Computed values

r²SCAN with independent particles and HSE06's gap, at long wavelengths predicts that CuCdAlTe3 (Cm) has a static birefringence Δn (IPA) of 0.074 and a n(0) (IPA) of 2.80.
r²SCAN+U with independent particles and r²SCAN+U's gap, at long wavelengths gives Mg2MnWO6 (R3) a static birefringence Δn (IPA) of 0.019 and a n(0) (IPA) of 2.20.
r²SCAN with independent particles and HSE06's gap, at long wavelengths gives barium manganese tantalate (P-3m1) a static birefringence Δn (IPA) of 0.014 and a n(0) (IPA) of 2.03.
an independent-particle absorption spectrum (r²SCAN+rVV10, shifted to HSE06's gap) gives ordered Mg0.75Zn0.25O (Pm-3m) a static birefringence Δn (IPA) of 0.000, a variation of the optical absorption onset with polarisation of 0.00 eV, a n(0) (IPA) of 1.79, an ion-clamped dielectric constant within the independent-particle approximation (IPA) of 3.19 and a theoretical blueshift of the optical absorption onset from the electronic band gap of 1.11 eV.
r²SCAN with independent particles and HSE06's gap, at long wavelengths predicts that sodium indate (R-3m) has a static birefringence Δn (IPA) of 0.071 and a n(0) (IPA) of 1.85.
r²SCAN with independent particles and HSE06's gap, at long wavelengths predicts that Y2MoO6 (C2/c) has a static birefringence Δn (IPA) of 0.094 and a n(0) (IPA) of 2.10.
r²SCAN+rVV10 with independent particles and HSE06's gap, at long wavelengths gives DySb3S6 (P21/m) a static birefringence Δn (IPA) of 0.389 and a n(0) (IPA) of 3.42.
r²SCAN with independent particles and HSE06's gap, at long wavelengths gives PbTi(BO3)2 (R-3) a static birefringence Δn (IPA) of 0.074 and a n(0) (IPA) of 2.06.
r²SCAN with independent particles and HSE06's gap, at long wavelengths gives PbTi2O6 (Pbcn) a static birefringence Δn (IPA) of 0.107 and a n(0) (IPA) of 2.39.
r²SCAN with independent particles and HSE06's gap, at long wavelengths gives Ga2Al4O9 (C2/m) a static birefringence Δn (IPA) of 0.015 and a n(0) (IPA) of 1.74.
r²SCAN with independent particles and HSE06's gap, at long wavelengths predicts that CuNpSe2 (P2_1/c) has a static birefringence Δn (IPA) of 0.163 and a n(0) (IPA) of 3.17.
r²SCAN with independent particles and HSE06's gap, at long wavelengths gives ilmenite-type ZnMnO3 a static birefringence Δn (IPA) of 0.096 and a n(0) (IPA) of 2.43.
an independent-particle absorption spectrum (r²SCAN, shifted to HSE06's gap) predicts that CuGaSeS (I212121) has a static birefringence Δn (IPA) of 0.014, a variation of the optical absorption onset with polarisation of 0.17 eV, a n(0) (IPA) of 2.71, an ion-clamped dielectric constant within the independent-particle approximation (IPA) of 7.33 and a theoretical blueshift of the optical absorption onset from the electronic band gap of 0.09 eV.
r²SCAN+rVV10 with independent particles and HSE06's gap, at long wavelengths predicts that MoTe2O7 (P2_1/c) has a static birefringence Δn (IPA) of 0.091 and a n(0) (IPA) of 2.19.
r²SCAN+rVV10 with independent particles and HSE06's gap, at long wavelengths predicts that CdGaPS (R3m) has a static birefringence Δn (IPA) of 0.006 and a n(0) (IPA) of 2.67.
r²SCAN+U with independent particles and r²SCAN+U's gap, at long wavelengths gives FeV2O6 (C2/c) a static birefringence Δn (IPA) of 0.190 and a n(0) (IPA) of 2.34.
r²SCAN with independent particles and HSE06's gap, at long wavelengths predicts that β-Ga2O3 (C2/m) has a static birefringence Δn (IPA) of 0.024 and a n(0) (IPA) of 1.86. Experimentally, it has a refractive index of 1.88 (single crystal, at 980 nm, higher of two values).
r²SCAN with independent particles and HSE06's gap, at long wavelengths predicts that Cu2Ga2Te3S (Fmm2) has a static birefringence Δn (IPA) of 0.181 and a n(0) (IPA) of 3.16.
r²SCAN with independent particles and HSE06's gap, at long wavelengths predicts that SrY2O4 (Pnma) has a static birefringence Δn (IPA) of 0.034 and a n(0) (IPA) of 1.90.
r²SCAN with independent particles and HSE06's gap, at long wavelengths predicts that wurtzite-derived Zn2PN3 has a static birefringence Δn (IPA) of 0.005 and a n(0) (IPA) of 2.14.
r²SCAN with independent particles and HSE06's gap, at long wavelengths gives barium aluminum borate difluoride (P-62c) a static birefringence Δn (IPA) of 0.031 and a n(0) (IPA) of 1.62.
an independent-particle absorption spectrum (r²SCAN, shifted to HSE06's gap) predicts that MgHgSe2 (Pmn21) has a static birefringence Δn (IPA) of 0.062, a variation of the optical absorption onset with polarisation of 0.24 eV, a n(0) (IPA) of 2.55, an ion-clamped dielectric constant within the independent-particle approximation (IPA) of 6.50 and a theoretical blueshift of the optical absorption onset from the electronic band gap of 0.13 eV.
r²SCAN+rVV10 with independent particles and HSE06's gap, at long wavelengths predicts that orthorhombic distrontium silicide has a static birefringence Δn (IPA) of 0.039 and a n(0) (IPA) of 3.54.
r²SCAN+U with independent particles and r²SCAN+U's gap, at long wavelengths predicts that ScVO3 (Ibca) has a static birefringence Δn (IPA) of 0.086 and a n(0) (IPA) of 2.25.
r²SCAN with independent particles and HSE06's gap, at long wavelengths gives Sr2YNbO6 (P21/c) a static birefringence Δn (IPA) of 0.010 and a n(0) (IPA) of 2.00.
r²SCAN with independent particles and HSE06's gap, at long wavelengths predicts that Nd3NSe3 (Pnma) has a static birefringence Δn (IPA) of 0.015 and a n(0) (IPA) of 2.68.
r²SCAN with independent particles and HSE06's gap, at long wavelengths predicts that ordered AlAs0.5P0.5 (P-4m2) has a static birefringence Δn (IPA) of 0.006 and a n(0) (IPA) of 2.76.
r²SCAN with independent particles and HSE06's gap, at long wavelengths predicts that BaNd2S4 (I-42d) has a static birefringence Δn (IPA) of 0.023 and a n(0) (IPA) of 2.57.
r²SCAN+rVV10 with independent particles and HSE06's gap, at long wavelengths gives diindium trioxide (Pnma) a static birefringence Δn (IPA) of 0.022 and a n(0) (IPA) of 2.21. When In2O3 (cubic, Tl2O3 type, Ia-3) is measured, the refractive index is 2.08 (at 589.3 nm).
r²SCAN+U with independent particles and r²SCAN+U's gap, at long wavelengths gives NiAsO3 (P-31m) a static birefringence Δn (IPA) of 0.114 and a n(0) (IPA) of 2.07.
r²SCAN with independent particles and HSE06's gap, at long wavelengths predicts that Cu2BeSiTe4 (I-42m) has a static birefringence Δn (IPA) of 0.103 and a n(0) (IPA) of 3.11.
r²SCAN with independent particles and HSE06's gap, at long wavelengths gives Zn3In2O6 (P1) a static birefringence Δn (IPA) of 0.029 and a n(0) (IPA) of 1.97.